Relaxed structures from a DFT study of one impact of a neutral 25 eV Kr atom on Si(100)-(2×1), with one F on each dimer atom; incident along the normal, aimed at a point 0.1 Å from the highest Si atom, on a line that passes 0.59 Å from F 1.5 Å above the top and 0.10 Å from Si at the top

They can include metastable forms, forms that only their symmetry keeps from distorting, and reference structures, such as a clean host or a free molecule. Many lattices were held, and may come from another functional. Learned potentials proposed many of the starting structures, and made any amorphous part.

A slab after an impact (16 F, 32 H and 144 Si atoms), relaxed in r2SCAN with the first 64 atoms held:
192
Lattice="10.8715 10.8715 0 -10.8715 10.8715 0 0 0 27.2" pbc="T T F"
H 0.805 0.805 2.004
H 1.912 1.912 2.004
H -1.914 3.522 2
H 3.523 3.523 2.004
H -0.804 4.632 2
H 4.63 4.63 2.004
H -4.63 6.241 2.004
H 0.804 6.24 2
H 6.241 6.241 2.004
H -3.523 7.348 2.004
H 1.914 7.35 2
H 7.348 7.348 2.004
H -7.35 8.957 2
H -1.912 8.959 2.004
H 3.522 8.957 2
H 8.959 8.959 2.004
H -6.24 10.068 2
H -0.806 10.066 2.004
H 4.632 10.068 2
H 10.066 10.066 2.004
H -4.632 11.675 2
H 0.805 11.677 2.004
H 6.24 11.675 2
H -3.522 12.786 2
H 1.912 12.784 2.004
H 7.35 12.786 2
H -1.914 14.393 2
H 3.523 14.395 2.004
H -0.804 15.503 2
H 4.63 15.502 2.004
H 0.804 17.111 2
H 1.914 18.221 2
Si 0 0 2.927
Si -2.718 2.718 2.927
Si 2.718 2.718 2.927
Si -5.436 5.436 2.927
Si 0 5.436 2.927
Si 5.436 5.436 2.927
Si -8.154 8.154 2.927
Si -2.718 8.154 2.927
Si 2.718 8.154 2.927
Si 8.154 8.154 2.927
Si -5.436 10.872 2.927
Si 0 10.872 2.927
Si 5.436 10.872 2.927
Si -2.718 13.589 2.927
Si 2.718 13.589 2.927
Si 0 16.307 2.927
Si -1.359 1.359 4.286
Si -4.077 4.077 4.286
Si 1.359 4.077 4.286
Si -6.795 6.795 4.286
Si -1.359 6.795 4.286
Si 4.077 6.795 4.286
Si -9.513 9.513 4.286
Si -4.077 9.513 4.286
Si 1.359 9.513 4.286
Si 6.795 9.513 4.286
Si -6.795 12.231 4.286
Si -1.359 12.231 4.286
Si 4.077 12.231 4.286
Si -4.077 14.948 4.286
Si 1.359 14.948 4.286
Si -1.359 17.666 4.286
Si -2.704 5.417 5.62
Si 0.04 8.128 5.603
Si -8.157 10.882 5.64
Si 2.709 10.879 5.637
Si 8.148 10.874 5.65
Si -5.442 13.589 5.638
Si 5.43 13.593 5.634
Si -2.723 16.313 5.63
Si 2.708 16.311 5.648
Si -0.008 19.03 5.628
Si 0.007 2.71 5.654
Si 2.731 5.424 5.653
Si -5.434 8.163 5.656
Si 5.432 8.159 5.652
Si -2.721 10.862 5.654
Si -0.007 13.599 5.65
Si -1.293 9.485 6.942
Si -1.364 4.074 7
Si -4.073 6.754 6.978
Si 1.368 6.793 6.999
Si -6.82 9.523 7.008
Si 4.063 9.536 6.997
Si -9.493 12.233 7.036
Si 1.353 12.23 7.004
Si 6.77 12.239 6.996
Si -4.083 12.253 7.007
Si -6.793 14.926 7.031
Si 4.072 14.941 6.995
Si -1.379 14.968 6.997
Si -4.069 17.66 7
Si 1.334 17.681 6.992
Si -1.355 20.375 6.997
Si -2.339 7.786 8.166
Si 0.059 5.376 8.342
Si 2.691 8.193 8.348
Si 8.113 13.61 8.346
Si -0.012 10.866 8.358
Si 5.405 10.898 8.366
Si -5.529 10.969 8.352
Si -8.146 13.587 8.445
Si -2.759 13.638 8.364
Si 2.74 13.563 8.369
Si -5.418 16.294 8.357
Si -0.035 16.339 8.357
Si 5.426 16.299 8.353
Si -2.707 19.015 8.363
Si 2.659 19.062 8.352
Si 0.006 21.724 8.356
F -3.151 8.847 9.319
Si 4.077 6.814 9.624
Si 9.493 12.229 9.629
Si 1.35 14.951 9.63
Si 4.038 17.692 9.631
Si 6.782 9.521 9.658
Si -1.417 12.24 9.657
Si 6.732 14.931 9.749
Si 1.34 4.096 9.79
Si 1.362 9.568 9.755
Si 4.075 12.224 9.814
Si -4.097 14.958 9.8
Si -1.369 17.677 9.789
Si 1.338 20.395 9.791
Si -1.158 6.59 9.914
Si -6.819 12.26 9.885
Si -4.404 9.858 10.018
Si -0.008 13.586 10.947
Si -0.077 2.671 11.043
Si 2.756 5.522 11.041
Si 5.424 8.15 10.973
Si 8.15 10.881 10.972
Si 2.7 16.313 10.966
Si -2.808 5.38 11.143
Si -5.6 8.181 11.077
Si 0.031 8.253 11.158
Si -8.235 10.889 11.222
Si 2.714 10.866 11.2
Si -2.795 11.079 11.179
Si 5.432 13.585 11.198
Si -2.729 16.317 11.17
Si -0.009 19.03 11.182
Si -5.455 13.665 11.254
Si 0.054 5.381 11.97
Si 6.717 6.841 12.44
Si -4.176 6.871 12.414
Si 9.457 9.583 12.437
Si 1.283 12.287 12.435
Si -1.303 14.897 12.406
Si 4.008 15.011 12.436
Si 1.406 17.616 12.45
Si 1.321 1.477 12.539
Si -1.528 3.878 12.494
Si 3.938 4.117 12.534
Si 1.548 6.973 12.494
Si 4.141 9.449 12.469
Si -1.465 9.604 12.466
Si 6.855 12.165 12.469
Si -6.856 9.508 12.565
Si -4.103 12.328 12.693
Si 7.655 8.645 13.623
Si -3.284 8.669 13.641
Si 5.951 10.355 13.626
Si 2.202 14.091 13.624
Si 0.493 15.796 13.623
Si 4.91 16.816 13.643
Si -0.452 0.461 13.686
Si 4.96 5.881 13.687
Si -5.007 10.397 13.728
Si -0.523 11.404 13.662
Si -2.181 13.178 13.749
Si 3.181 18.51 13.714
Si 3.348 7.681 13.798
Si 8.626 12.954 13.796
Si -7.833 13.268 13.909
F -2.939 8.191 15.139
F 8.027 8.265 15.142
F 5.585 10.729 15.148
F 2.577 13.711 15.142
F 0.098 16.131 15.145
F 5.311 16.406 15.144
F 2.301 3.127 15.163
F 5.459 5.458 15.158
F -0.09 11.007 15.159
F -0.044 21.695 15.158
F 2.937 8.091 15.296
F -5.376 10.582 15.282
F 8.217 13.37 15.292
F -2.321 13.697 15.267
F 2.792 18.77 15.251
